{"formula": "Ti-W compound TiW", "sg": "Amm2", "xc": "DFT-r2SCAN", "resistivity times mean free path along worst axis [×10⁻¹⁶ Ω m²]": 11.9}